Simulation summary

At the PBEsol on HSE06 geometries level, a nearest-neighbor Al_{Si}–Vac_{O} pair in hafnon (HfSiO4) (charge 0, spin 1/2, about Cs symmetry, nucleus: Si with 4 O at 1.63 to 1.65 Å, 5.46 Å from the atom with the most spin) (remark: the isotropic part lacks core polarization) shows a ²⁹Si Fermi contact term of -20.2 MHz and a ²⁹Si anisotropic hyperfine parameter b (with A∥ = a + 2b) of -0.65 MHz.
At the hybrid DFT (HSE06) level, F on O's site next to Y on Hf's site in monoclinic HfO2 (P21/c) (in its lowest form at each charge) (remark: the supercell may bias an open shell's anisotropy; not checked against measurements) shows a (+1/0) charge transition level above the VBM at -1.5% hydrostatic volume change of 0.261 eV, a (+1/0) charge transition level above the VBM at +1.5% hydrostatic volume change of 0.252 eV, a CTL (+1/0) referenced to the valence band edge, -2% in-plane biaxial strain on (001) of 0.281 eV, a CTL (+1/0) referenced to the valence band edge, +2% in-plane biaxial strain on (001) of 0.264 eV, a CTL (+1/0) referenced to the valence band edge at -1% strain, uniaxial loading along [100] of 0.264 eV and a CTL (+1/0) referenced to the valence band edge at +1% strain, uniaxial loading along [100] of 0.232 eV.